Simulation summary

Within DFT-LDA, the (010) surface of Pd6ZnIn5 (space group C2/m) (20.5 Å film) is found to have an electron work function of 4.63 eV.
F_i^{×} in LiVF4 (space group Cmmm) (24-atom cell, from the pure elements) was studied in GGA-PBEsol, where its E_form equals -1.63 eV.
Within MACE-MPA-0 (machine-learned potential), V_O^{×} (site 1 of 4) in NaScAs2O7 (space group C2) (33-atom cell, from the pure elements) is found to have an E_form of 3.27 eV.
Within GGA-PBEsol, the (010) surface of NbPdSi (space group Pnma) (3.7 Å film) is found to have a N(E) within ~0.2 eV of E_F of 0.847 states/eV per atom.